Simulation summary

With DD-r2SCAN + one-dimensional multiphonon theory with HSE06 coupling, we obtain for As on Hf's site in monoclinic HfO2 [P21/c] (net spin 0 μB at charge +1 and 1 μB at charge 0) (remark: one charge is never the lowest (negative U); from an extrapolated curve; other routes probably dominate; depends on where the coupling is taken; such values missed their lab check badly, and real capture can be far faster) a direct NMP electron capture cross section, 300 K, charge state +1 of 4.5e-17 cm².
With PBE0-D3(BJ)/SMD//B3LYP-D4 with 12 explicit outer waters, we obtain for the formation of [MoO$_2$(C$_7$H$_5$O$_3$)(OH)(H$_2$O)] and H$_2$O from [MoO$_2$(OH)$_2$(H$_2$O)] and C$_7$H$_6$O$_3$ in aqueous solution (ligand, in any protonation state: salicylate) (remark: not checked against measurements, and ωB97M-V/SMD's mean absolute error on binding constants is 1.8 log units) a logarithmic equilibrium constant log K at 25 °C of 4.4.
With r2SCAN+rVV10, we obtain for ethylene glycol adsorbed on α-cristobalite SiO2(101) with 4.9 single silanols per nm² (not dissociated, surface concentration 0.61E14 cm-2) a net QTAIM charge of the adsorbate of 0.05 e and an adsorption-induced vacuum level shift of -0.47 eV.
With r2SCAN with semicore states, we obtain for an In atom (bonded to 6 O at 2.14 to 2.47 Å) in non-crystalline In-Zn oxide of metal composition In:Zn = 1:5 (defect-free, melt-quenched sample 1) (remark: such values missed their lab check, which had only other elements; a learned potential made the glass) a ¹¹⁵In NQCC (C_Q) of 199 MHz.
Calculations on the gas-phase reaction ZnMe2 + H2O → ZnMe(OH) + CH4 with CCSD(T)//PBE0-D3(BJ) (remark: not checked against measurements) yield a ΔH(298 K) of reaction of -61.3 kJ mol⁻¹.
Calculations on an O atom (bonded to C, and to Zn of the surface) of intact adsorbed CoCp(CO)2 on bare a-InGaZnO$_4$ surface (areal coverage of 0.86 per square nanometer) with r2SCAN+rVV10 (remark: one small patch, and a learned potential made the glass; a bond of the surface opens) yield an O-C bond distance of 1.27 Å, an O(adsorbate)-Zn(surface) bond distance of 2.02 Å and a vertical offset Δz from the highest non-H atom of the pre-adsorption surface of 0.0 Å.
Calculations on the reaction Ru(Cp)* → Ru(cyclo[CCHCHCHCH])* + H* on Ru(0001) precovered with 3.9 O per nm² (surface cell area 1.02 nm²) with harmonic transition-state theory on rev-vdW-DF2 (remark: this method missed its lab check on clean surfaces' barriers) yield a log10(k$_1$/s⁻¹), forward step, T = 200 °C of 3.3, a log10(k$_1$/s⁻¹), forward step, T = 300 °C of 4.8, a log10(k$_1$/s⁻¹), forward step, T = 400 °C of 5.9 and a common logarithm of the rate constant of the back reaction in s⁻¹ per site, at 300 °C and unit coverages of 9.4.
Calculations on an ordered monolayer of the sulfonic acid C12H26O3S (R-SO3H → RSO3* + H*, R = dodecyl, H* on a surface anion) on bare (001) surface of the monoclinic polymorph of WO$_3$ (coverage 1.84 molecules nm⁻², 1 per surface cell) with rev-vdW-DF2 (remark: protons moved, so the layer isn't quite the equation's product) yield a tail gauche bond count of 0 per cell, an average number of bonds to the surface of 1 per molecule and an adsorbate oxygen to surface tungsten bond length of 2.26 Å.
With r2SCAN+rVV10, we obtain for ZrO$_2$:Ce (Pca2₁, Ce on 9.38% of cation sites) (zero stress, one Zr$_{29}$Ce$_3$O$_{64}$ SQS supercell, best unconstrained minimum-energy path found for switching 32 f.u.) (remark: not checked against measurements) a switching barrier E$_b$ of 24.2 meV per formula unit.
Calculations on TaN [P$\bar{6}$m2] (WC-type phase, compressed in the [2$\bar{1}$$\bar{1}$0] direction under uniaxial stress conditions) with RPBE (remark: not checked against measurements; in r2SCAN an instability sets in before the peak) yield an ideal strength in compression (first peak of true stress vs. strain) of 268.5 GPa and a compressive strain (L$_0$ − L)/L$_0$ at the stress peak of 22.6 %.
Calculations on a B$_{i}$ center in AlN (defect charge +3, conc. 1E20 cm-3, w/o free-carrier scattering, directional avg.) with HSE06 (partly with r2SCAN force constants) + T-matrix and Boltzmann transport (remark: the same calculation in r2SCAN missed its lab check on dopants that give free carriers; the defect's scattering is probably a little low; from a small supercell, whose images affect the defect strongly) yield a lattice thermal conductivity κ$_L$ at 200 K of 201 W/m·K, a lattice thermal conductivity κ$_L$ at 400 K of 102 W/m·K and a lattice thermal conductivity κ$_L$ at 600 K of 73.4 W/m·K.
With r2SCAN+rVV10, we obtain for the reaction Ge2H6(g) + H* → GeH3* + GeH4(g) (exchange with a surface group; the molecule's Ge atom gives one of its own H atoms to the leaving group, and takes the surface's) at a surface Si atom on hydrogen-terminated Si(001)-2×1 surface with one carbon atom just beneath the reaction site (2.36 nm² surface cell) (remark: not checked against measurements) an adsorption energy before reaction (negative if bound) of -0.34 eV, an energy change on going from the separated reactants to the separated products of -0.10 eV, a pre-desorption reaction energy, from separated reactants to adsorbed products of -0.26 eV and a desorption energy of the gaseous product of 0.15 eV.
With ωB97M-V/SMD//B3LYP-D4 with no outer waters, we obtain for the complexation equilibrium [Zn(H$_2$O)$_6$]²⁺ + H$_2$PO$_4$⁻ ⇌ [Zn(H$_2$PO$_4$)(H$_2$O)$_5$]⁺ + H$_2$O in water (ligand, in any protonation state: phosphate) (remark: this method missed its lab check; the method's mean absolute error on like measurements is 8.1 log units) a log stability constant (log₁₀ K) at 25 °C of 5.1 and a standard reaction Gibbs energy at 25 °C of -29.0 kJ mol⁻¹.
With RPBE//rev-vdW-DF2, we obtain for the decomposition of surface-bound CH$_3$C(CH$_3$)(O)N to surface-bound CH$_3$C(CH$_3$)N and oxygen adatom on Cu(111) (remark: not checked against measurements) a Δ$_r$E for separately adsorbed species of -0.75 eV.
Calculations on a single gas-phase pair of neutral Kr and Ag atoms (lowest electronic state found, relative to the separated-atom limit) with scalar-relativistic PBE0 (remark: not checked against measurements) yield an interaction energy ΔE$_{int}$ at 2.2 Å of 1.493 eV, an interaction energy ΔE$_{int}$ at 2.4 Å of 0.732 eV, an interaction energy ΔE$_{int}$ at 2.6 Å of 0.371 eV, an interaction energy ΔE$_{int}$ at 2.8 Å of 0.193 eV and an interaction energy ΔE$_{int}$ at 3 Å of 0.100 eV.
With r2SCAN+rVV10//rev-vdW-DF2, we obtain for an atomic O adlayer on Si-terminated C49-TiSi$_2$(021) (a < c < b) (surface cell area 1.36 nm²) (remark: not checked against measurements; lies above a mixture of thinner and denser layers in rev-vdW-DF2) an E$_f$ per adsorbate at 5.9 nm⁻² (average, referenced to O$_2$(g)) of -3.79 eV and an E$_f$ per adsorbate at 7.4 nm⁻² (average, referenced to O$_2$(g)) of -3.74 eV.